Relaxed structures from a DFT study of an O vacancy near the interface of HfO2/SiO2 on Si(001)

They can include metastable forms and reference structures, such as a clean host or a free molecule. Learned potentials proposed many of the starting structures, and made any amorphous part.

A periodic cell (H8Hf66O259Si244, charge +2), relaxed in HSE06:
577
Lattice="10.8885 10.8885 0 -10.8885 10.8885 0 1.0762 -0.3654 37.9438" pbc="T T T"
Si 1.654 12.587 0.033
O -8.023 13.617 0.136
O -2.514 8.111 0.197
Si -1.392 9.289 0.221
O -2.529 19.004 0.222
Si -6.837 14.734 0.263
Si -1.392 20.161 0.278
Si 1.615 1.727 0.423
Si 2.054 7.078 0.353
Si -6.721 9.418 0.429
Si 4.179 9.395 0.396
Si 2.07 17.976 0.365
Si -3.64 6.991 0.501
Si -3.339 12.762 0.504
Si -1.633 14.54 0.546
Si -3.662 17.88 0.519
Si -1.617 3.612 0.648
Si 7.698 12.664 0.596
Si 4.585 15.114 0.813
Si 0.294 8.19 1.508
Si 2.868 11.003 1.485
Si 0.305 19.055 1.547
Si -8.011 10.962 1.619
Si -2.355 10.962 1.63
Si -5.169 13.703 1.637
Si 0.287 13.714 1.631
Si 3.071 5.479 1.691
Si -2.519 5.411 1.814
Si -5.186 8.24 1.754
Si 5.678 8.219 1.765
Si 8.574 10.89 1.787
Si 5.89 13.554 1.847
Si -2.526 16.296 1.794
Si 0.172 2.779 1.889
Si 3.047 16.468 1.863
Si 1.59 9.594 2.93
Si -1.035 6.836 2.983
Si -9.302 9.557 3.002
Si -3.773 9.631 3.022
Si 4.266 12.249 2.985
Si -6.559 12.293 2.963
Si -0.97 12.251 3.032
Si -1.054 17.705 2.986
Si 1.628 4.187 3.071
Si 4.383 6.813 3.114
Si 7.077 9.58 3.071
Si -3.915 15.021 3.14
Si 1.605 15.03 3.073
Si -1.021 1.309 3.234
Si -6.451 6.897 3.208
Si -3.818 4.135 3.26
Si -2.422 8.206 4.348
Si 2.956 8.23 4.342
Si 0.271 5.52 4.429
Si -7.926 8.251 4.425
Si -5.194 10.949 4.365
Si 0.308 10.89 4.42
Si 5.668 10.921 4.391
Si -2.44 13.62 4.351
Si 2.982 13.647 4.391
Si -7.895 13.651 4.372
Si 0.258 16.397 4.425
Si -2.427 19.068 4.379
Si -2.429 2.714 4.508
Si -10.554 10.849 4.52
Si -5.193 16.378 4.522
Si -5.178 5.491 4.568
Si -3.815 12.286 5.727
Si -1.108 14.994 5.748
Si -1.067 4.129 5.803
Si 4.312 4.106 5.793
Si -3.758 6.877 5.804
Si 1.621 6.887 5.755
Si -1.086 9.546 5.752
Si -6.533 9.595 5.772
Si 4.321 9.552 5.756
Si -9.21 12.287 5.792
Si 1.642 12.273 5.772
Si 7.023 12.27 5.785
Si 4.305 14.991 5.811
Si -3.783 17.739 5.797
Si 1.62 17.749 5.772
Si -1.098 20.404 5.797
Si 0.286 2.748 7.143
Si 2.961 5.503 7.112
Si -5.172 8.218 7.133
Si 0.257 8.197 7.136
Si 5.708 8.206 7.128
Si -2.468 10.914 7.084
Si 2.991 10.923 7.147
Si 8.409 10.9 7.11
Si -5.176 13.639 7.106
Si 0.257 13.637 7.115
Si 5.686 13.637 7.145
Si -2.447 16.35 7.149
Si 2.956 16.382 7.133
Si -2.437 5.479 7.166
Si -7.874 10.939 7.17
Si 0.256 19.06 7.161
Si -1.125 1.384 8.465
Si -3.84 4.11 8.49
Si 1.624 4.146 8.483
Si -6.544 6.834 8.481
Si -1.088 6.846 8.522
Si 4.339 6.829 8.48
Si -9.265 9.548 8.487
Si -3.803 9.577 8.483
Si 1.613 9.55 8.488
Si 7.07 9.562 8.492
Si -6.502 12.299 8.509
Si -1.127 12.271 8.46
Si 4.352 12.284 8.514
Si -3.84 14.989 8.484
Si 1.602 15.02 8.476
Si -1.1 17.709 8.524
Si 0.212 -0.005 9.815
Si -2.497 2.728 9.843
Si 3.014 2.81 9.822
Si 5.691 5.462 9.848
Si 2.993 8.199 9.846
Si 0.208 10.887 9.816
Si -2.499 13.612 9.841
Si 2.991 13.69 9.824
Si -5.199 5.466 9.853
Si 0.259 5.468 9.867
Si -7.893 8.199 9.85
Si -2.476 8.203 9.864
Si 8.408 8.19 9.864
Si -5.142 10.931 9.857
Si 5.734 10.927 9.856
Si 0.251 16.344 9.872
Si 1.61 1.401 11.047
Si 1.599 12.286 11.059
Si -1.16 4.111 11.175
Si -3.858 6.841 11.203
Si 1.626 6.839 11.207
Si 7.027 6.833 11.205
Si 4.396 9.55 11.185
Si -6.487 9.553 11.183
Si 9.745 9.552 11.249
Si -1.165 14.991 11.179
Si 1.624 17.723 11.204
Si 4.361 4.125 11.264
Si -1.143 9.558 11.255
Si -3.819 12.263 11.277
Si 7.063 12.264 11.27
Si 4.352 15.011 11.257
Si 0.213 2.671 12.406
Si -7.881 10.992 12.382
Si 3.007 10.991 12.383
Si 0.203 13.556 12.414
Si -2.51 5.486 12.554
Si 3.001 5.53 12.594
Si -5.17 8.194 12.622
Si 0.253 8.185 12.565
Si 5.716 8.192 12.62
Si -5.175 13.631 12.647
Si 5.708 13.63 12.641
Si -2.513 16.367 12.557
Si 2.996 16.416 12.594
Si 0.252 19.071 12.563
Si -2.525 10.862 12.687
Si 8.362 10.861 12.679
Si 1.559 4.058 13.689
Si -9.185 9.617 13.714
Si 1.705 9.618 13.715
Si 1.553 14.945 13.689
Si -1.07 1.339 13.897
Si -1.127 6.834 13.924
Si -6.579 12.219 13.918
Si -1.073 12.227 13.908
Si 4.309 12.218 13.918
Si -1.129 17.719 13.921
Si -3.843 4.142 13.993
Si -6.605 6.933 14.035
Si 4.285 6.933 14.035
Si -3.839 15.027 14.003
Si -3.855 9.493 14.143
Si 7.032 9.494 14.137
Si 2.639 2.528 15.049
Si 2.636 13.415 15.046
Si 0.587 0.19 15.13
Si 0.071 5.189 15.054
Si 0.587 11.078 15.129
Si 0.069 16.077 15.057
Si -2.139 2.982 15.156
Si -7.583 8.789 15.198
Si 3.304 8.785 15.196
Si -5.764 10.416 15.218
Si 5.123 10.414 15.217
Si -2.138 13.867 15.171
Si -5.007 5.769 15.297
Si 5.883 5.77 15.298
Si -2.628 7.855 15.461
Si 8.26 7.857 15.454
O 1.588 1.396 15.578
O -1.023 4.091 15.649
O 1.59 12.281 15.584
O -1.022 14.978 15.658
O -3.806 6.772 15.752
O 7.082 6.776 15.755
H 0.851 5.804 16.15
H 0.852 16.698 16.147
O 3.036 3.343 16.396
O 3.034 14.243 16.385
O 0.321 10.234 16.513
O -2.713 13.094 16.491
O 8.169 13.102 16.476
O 0.332 21.136 16.523
H -5.486 10.84 16.619
H 5.405 10.839 16.618
O 5.157 5.376 16.701
O 2.502 8.647 16.654
O 5.16 16.267 16.705
O 2.513 19.551 16.661
O -1.969 19.004 16.945
O -1.978 8.104 16.959
Si 1.289 9.355 17.489
Si 1.3 20.255 17.5
Si 2.571 3.398 17.941
Si 2.566 14.295 17.929
O -4.443 14.379 17.921
O 6.447 14.381 17.925
O -0.855 5.926 17.995
Si -3.032 13.59 17.995
Si 7.857 13.591 17.982
O -0.859 16.824 17.989
O 1.053 3.997 18.083
Si 5.31 4.622 18.109
O 1.051 14.897 18.071
Si 5.309 15.51 18.112
Si -1.094 7.515 18.193
O 0.344 8.252 18.2
Si -1.09 18.414 18.183
O 0.352 19.145 18.196
O -1.687 3.488 18.474
O 2.633 12.809 18.532
O -1.689 14.384 18.478
O 3.812 4.22 18.612
Si -0.407 4.501 18.638
O 1.959 10.27 18.641
O -8.243 12.806 18.559
O 3.809 15.107 18.609
Si -0.409 15.399 18.632
O -8.922 10.271 18.663
O 7.51 12.345 18.926
O -3.383 12.355 18.953
O -4.957 5.537 19.298
O 5.939 5.542 19.286
Si -8.845 11.656 19.495
Si 2.028 11.658 19.463
O -1.851 7.749 19.642
O -1.851 18.66 19.626
O 0.521 12.146 19.849
O 0.536 1.258 19.876
O -4.239 10.063 19.986
O 6.652 10.061 19.961
O -0.219 4.721 20.219
Si 7.529 11.414 20.228
O -0.21 15.62 20.211
Si -3.371 11.424 20.257
O -1.785 11.127 20.513
O 9.113 11.108 20.477
Si -4.562 5.156 20.82
O -7.982 11.481 20.846
O 2.898 11.48 20.808
Si -4.552 16.053 20.808
Si -0.509 1.01 21.054
O -3.12 4.519 21.136
Si -0.5 11.911 21.053
O -3.114 15.403 21.12
Si -1.728 7.969 21.243
Si -1.717 18.87 21.228
Hf -4.939 8.774 21.284
Hf 5.962 8.78 21.27
O -5.673 15.042 21.436
O 5.217 15.02 21.445
O -4.589 6.626 21.526
O 6.322 6.64 21.502
O -3.871 12.102 21.628
O 7.044 12.103 21.602
O 3.189 5.759 21.676
O -0.613 8.958 21.691
O 3.206 16.635 21.712
O -0.578 19.829 21.68
Hf -1.216 4.446 21.826
Hf -1.212 15.345 21.817
O -0.89 2.39 21.902
O -6.774 8.215 21.946
O 4.12 8.224 21.901
O -0.861 13.291 21.906
O -3.1 8.511 22.034
O 7.805 8.533 22.024
O -1.605 6.555 22.092
O 1.518 7.722 22.147
O 2.762 14.032 22.148
O -1.609 17.448 22.061
O 2.787 3.146 22.171
Si 3.824 4.364 22.191
Si 3.824 15.225 22.202
O 1.518 18.58 22.199
O 0.18 0.281 22.331
O 0.224 11.186 22.316
Si 2.972 7.191 22.373
Si 2.976 18.059 22.416
O 5.382 10.247 22.545
O -5.486 10.222 22.581
Hf 3.056 11.921 22.709
Hf -7.819 11.925 22.753
Hf 0.668 9.241 23.144
O 0.333 4.784 23.174
O 0.344 15.692 23.162
Hf 0.673 20.123 23.165
Hf -3.373 6.6 23.326
O -8.315 9.962 23.297
O 2.575 9.968 23.294
Hf -3.356 17.499 23.309
Hf -4.353 11.721 23.512
Hf 6.519 11.746 23.472
O 4.803 12.801 23.508
O -6.064 12.784 23.573
O 1.55 1.825 23.753
O 1.577 12.703 23.779
O -4.465 15.876 23.823
Hf -0.488 1.546 23.94
O 3.787 4.587 23.851
O -4.472 4.977 23.864
Hf -0.476 12.44 23.946
O 3.795 15.419 23.872
O -2.074 15.741 23.947
O -2.09 4.848 23.974
O 3.299 7.205 24.048
O -2.516 12.855 24.002
O 8.357 12.866 24.029
O -5.055 7.571 24.084
O 5.839 7.584 24.051
Hf -6.476 9.177 24.141
Hf 4.418 9.187 24.112
O 3.306 18.056 24.091
Hf 1.799 3.825 24.207
Hf 1.775 14.715 24.203
Hf -0.517 6.03 24.726
O 0.528 7.823 24.669
O -0.306 10.61 24.716
O 10.615 10.622 24.74
Hf -0.503 16.922 24.727
O 0.545 18.721 24.71
O -2.227 7.426 24.791
O 6.245 10.13 24.822
O -2.198 18.295 24.775
O -4.71 10.137 24.897
Hf 4.998 5.901 24.984
Hf -3.428 14.482 25.003
Hf 4.97 16.78 25.007
O -7.214 11.188 25.123
O 3.74 11.186 25.102
Hf 7.457 14.482 25.058
O 0.057 3.035 25.288
O 0.07 13.935 25.284
O 1.31 5.478 25.478
O -4.363 12.551 25.518
O 6.477 12.556 25.501
O 1.33 16.364 25.478
Hf 4.447 13.108 25.62
Hf -6.405 13.055 25.704
O 2.666 2.997 25.921
O -5.344 14.879 25.933
O 5.531 14.884 25.947
Hf 2.123 7.309 26.003
O 3.674 8.763 26.028
O 2.646 13.929 25.953
O -7.219 8.746 26.055
Hf 2.122 18.171 26.067
O 6.654 6.255 26.326
O -4.26 6.265 26.363
O 3.707 6.001 26.503
O -2.322 9.749 26.514
O 8.651 9.687 26.474
O -1.191 5.96 26.601
Hf 6.919 10.573 26.644
O -1.134 16.864 26.611
O 3.721 16.867 26.576
Hf -4.101 10.634 26.75
Hf 8.287 7.515 26.777
Hf -2.64 7.578 26.775
Hf -0.404 10.425 26.771
Hf 10.546 10.409 26.794
O 1.4 11.649 26.818
O 1.427 0.748 26.869
O 1.239 9.115 26.87
Hf 2.961 10.465 26.897
O -2.944 14.641 26.902
O 1.26 19.975 26.93
O -3.031 3.706 27.012
Hf -7.891 10.444 26.95
O -0.99 12.331 27.073
O 9.87 12.308 27.091
Hf 0.877 2.686 27.189
Hf 0.925 13.585 27.215
O -6.234 11.785 27.37
O 4.478 11.955 27.378
O 6.491 8.826 27.513
O -4.425 8.815 27.572
Hf -4.436 15.793 27.879
Hf 6.41 15.846 27.9
O -0.965 7.897 28.009
O 1.927 6.921 28.07
O 7.21 11.945 28.114
O 1.893 17.739 28.131
O -0.949 18.774 28.07
O -0.597 3.873 28.216
O -3.673 12.016 28.18
O -0.524 14.774 28.22
O 2.148 3.805 28.333
Hf 8.786 13.33 28.393
Hf -2.074 13.385 28.359
Hf 3.331 5.458 28.493
O -6.052 14.572 28.462
O 2.209 14.612 28.467
O 4.848 14.596 28.478
O -2.907 17.028 28.537
O -2.919 6.09 28.599
Hf 3.329 16.299 28.572
Hf -0.978 5.833 28.721
O 5.166 6.412 28.829
Hf -0.973 16.717 28.776
O -5.734 6.406 28.901
O -8.169 9.702 28.943
O 2.692 9.795 28.89
O -0.334 10.301 28.854
O 10.577 10.311 28.872
Hf 0.783 8.501 28.963
Hf 5.481 12.683 29.004
Hf 0.775 19.372 29.023
Hf -5.353 12.764 29.184
O 0.892 1.838 29.348
Hf 5.7 8.351 29.329
Hf -5.16 8.346 29.412
O 1.014 12.666 29.407
O -3.668 14.329 29.393
O 5.296 10.49 29.526
O 7.078 14.098 29.61
O -5.518 10.486 29.663
O -7.214 12.386 29.905
O 0.148 6.905 30.088
Hf 2.308 2.96 30.201
O -1.624 12.773 30.238
O 0.137 17.783 30.161
O -3.521 8.22 30.348
O 7.296 8.236 30.342
O 3.942 12.488 30.292
O 9.281 12.8 30.275
O 2.882 5.079 30.385
Hf 2.357 13.792 30.385
Hf 3.552 10.385 30.549
O 2.966 15.855 30.51
Hf -7.297 10.377 30.565
Hf -0.07 11.35 30.562
Hf 10.833 11.364 30.59
O -1.459 15.562 30.712
O -1.396 4.663 30.79
O -6.487 8.493 30.947
O 4.388 8.536 30.884
O 0.86 9.342 30.872
O 0.745 20.237 30.925
O -5.127 13.394 31.227
Hf -3.061 14.106 31.376
Hf 7.98 14.153 31.422
O 1.848 0.833 31.623
O 1.018 3.669 31.65
O 1.865 11.721 31.66
O 0.914 14.582 31.661
Si -3.19 8.337 31.924
Si 7.59 8.397 31.918
Si -0.323 4.489 31.976
Si -0.462 15.387 31.955
O 3.435 3.347 32.093
Hf 0.248 7.822 32.107
O -3.89 15.775 32.132
O -3.999 4.74 32.186
O 2.38 7.193 32.214
O -1.732 7.771 32.16
O 9.048 7.859 32.211
O 9.675 11.04 32.227
Hf 0.145 18.753 32.171
O 7.282 9.921 32.339
O -1.082 10.943 32.26
O 2.295 18.125 32.252
O -3.464 9.853 32.382
O 7.464 12.549 32.414
Hf 2.505 5.168 32.47
O -3.18 12.501 32.496
Si -6.13 13.438 32.511
O 3.334 14.309 32.515
Hf 2.316 16.117 32.488
O 0.334 5.788 32.636
O -4.374 7.486 32.703
O 6.386 7.554 32.709
O -7.783 9.813 32.699
O 3.161 9.828 32.674
O 0.188 16.685 32.653
O -6.715 11.947 32.83
Hf 4.025 7.937 32.935
Si -2.551 11.09 32.907
Si 8.197 11.162 32.852
O 4.646 5.908 32.956
Hf -6.916 7.931 32.974
Si -8.237 11.332 33.002
O -1.368 14.477 33
O -1.153 3.561 33.072
Si -4.582 5.889 33.14
Si 6.291 5.915 33.111
Si 2.416 11.192 33.13
O 4.67 16.858 33.069
O 3.723 12.034 33.603
O 0.279 8.65 33.899
Si 3.519 13.608 33.941
O -5.515 14.093 33.865
O 0.217 19.582 33.964
O 1.861 0.756 34.338
O 1.292 11.281 34.271
O 2.391 5.224 34.426
O 2.34 16.225 34.431
O -3.724 5.81 34.532
O 7.058 5.914 34.545
O -2.728 11.032 34.538
O 8.135 11.049 34.484
Si -0.912 3.455 34.74
Si -1.454 14.261 34.664
O 3.37 7.645 34.787
O 4.734 14.149 34.84
O 3.33 18.612 34.848
O 2.187 13.654 34.857
O 0.582 2.874 35.095
O -2.86 13.615 35.055
O -1.661 7.467 35.238
O -0.3 13.236 35.162
O 3.372 2.571 35.332
O -1.263 4.927 35.273
Si -0.158 8.123 35.347
Si 1.15 12.52 35.325
O 8.787 13.421 35.257
O -1.461 15.751 35.256
O -1.682 18.338 35.286
Si 2.417 6.477 35.437
Si -5.892 13.612 35.392
Si -0.199 19.034 35.413
Si 1.89 1.926 35.47
Si -2.424 6.063 35.48
Si -3.36 12.139 35.529
Si -2.523 16.974 35.505
Si 2.396 17.433 35.484
O -4.998 12.244 35.582
Si 7.925 12.119 35.657
O 0.912 6.987 35.758
O 0.889 17.917 35.839
O 6.365 12.478 35.916
Si 5.208 13.54 36.251
O -0.104 9.233 36.561
O -5.462 14.631 36.59
O -0.138 20.149 36.623
O 1.584 11.967 36.795
O 1.841 1.243 36.938
O 2.891 5.934 36.891
O 2.9 16.829 36.912
O -3.005 6.006 36.996
O -2.767 11.839 36.987
O -3.089 16.927 37.02
H 5.929 9.565 37.126
O 8.476 11.611 37.075
O 5.769 14.78 37.148
H -0.095 3.656 37.245
H -4.99 9.62 37.166
O 4.019 12.913 37.177
H -0.157 14.68 37.158
O -6.706 7.901 37.893
O 4.165 7.903 37.874
